First-principles data

Ba-Ni-Al compound BaNiAl₄ (Cmcm) / DFT (r2SCAN) / EFG tensor eigenvalue Vzz for Ba: 6.96 ×10²¹ V/m² / Ba quadrupolar asymmetry parameter ηQ: 0.60 / absolute value of the nuclear quadrupole coupling constant of barium: 39.7 MHz / highest ν_NQR(Ba): 21.0 MHz / EFG tensor eigenvalue Vzz for Ni: -1.17 ×10²¹ V/m² / Ni quadrupolar asymmetry parameter ηQ: 0.20
Ca-In-Bi compound CaIn₂Bi₅ (I4/mmm) / r²SCAN+rVV10 / EFG tensor eigenvalue Vzz for Ca: -0.37 ×10²¹ V/m² / Ca quadrupolar asymmetry parameter ηQ: 0.00 / absolute value of the nuclear quadrupole coupling constant of calcium: 0.363 MHz / highest ν_NQR(Ca): 0.078 MHz / EFG tensor eigenvalue Vzz for In: 2.06 ×10²¹ V/m² / In quadrupolar asymmetry parameter ηQ: 0.76
potassium hexafluororuthenate(V) (R3̄m) / DFT (r2SCAN) / EFG tensor eigenvalue Vzz for K: 1.07 ×10²¹ V/m² / K quadrupolar asymmetry parameter ηQ: 0.00 / absolute value of the nuclear quadrupole coupling constant of potassium: 1.56 MHz / highest ν_NQR(K): 0.779 MHz / EFG tensor eigenvalue Vzz for Ru: -0.66 ×10²¹ V/m² / Ru quadrupolar asymmetry parameter ηQ: 0.01
TaNbAl6 (P4/mmm) / DFT (r2SCAN) / EFG tensor eigenvalue Vzz for Ta: -23.0 ×10²¹ V/m² / Ta quadrupolar asymmetry parameter ηQ: 0.00 / absolute value of the nuclear quadrupole coupling constant of tantalum: 1760 MHz / highest ν_NQR(Ta): 377 MHz / EFG tensor eigenvalue Vzz for Nb: -8.76 ×10²¹ V/m² / Nb quadrupolar asymmetry parameter ηQ: 0.00
Ba-Cu-In compound BaCu₅In₂ (Immm) / DFT (r2SCAN) / EFG tensor eigenvalue Vzz for Ba: -6.47 ×10²¹ V/m² / Ba quadrupolar asymmetry parameter ηQ: 0.71 / absolute value of the nuclear quadrupole coupling constant of barium: 36.9 MHz / highest ν_NQR(Ba): 20.0 MHz / EFG tensor eigenvalue Vzz for In: -14.3 ×10²¹ V/m² / In quadrupolar asymmetry parameter ηQ: 0.03
cesium sodium thallium antimonide Cs₂NaTlSb₂ (Ibam) / r²SCAN+rVV10 / EFG tensor eigenvalue Vzz for Cs: -3.64 ×10²¹ V/m² / Cs quadrupolar asymmetry parameter ηQ: 0.20 / absolute value of the nuclear quadrupole coupling constant of cesium: 0.302 MHz / highest ν_NQR(Cs): 0.064 MHz / EFG tensor eigenvalue Vzz for Na: 0.62 ×10²¹ V/m² / Na quadrupolar asymmetry parameter ηQ: 0.53
V-Mo compound V₅Mo (P3̄m1) / DFT (r2SCAN) / EFG tensor eigenvalue Vzz for Mo: -4.20 ×10²¹ V/m² / Mo quadrupolar asymmetry parameter ηQ: 0.00 / absolute value of the nuclear quadrupole coupling constant of molybdenum: 2.23 MHz / highest ν_NQR(Mo): 0.669 MHz
zinc fluoborate (C2/c) / r²SCAN+rVV10 / EFG tensor eigenvalue Vzz for Zn: 1.54 ×10²¹ V/m² / Zn quadrupolar asymmetry parameter ηQ: 0.89 / absolute value of the nuclear quadrupole coupling constant of zinc: 4.55 MHz / highest ν_NQR(Zn): 1.23 MHz / EFG tensor eigenvalue Vzz for B: -0.84 ×10²¹ V/m² / B quadrupolar asymmetry parameter ηQ: 0.17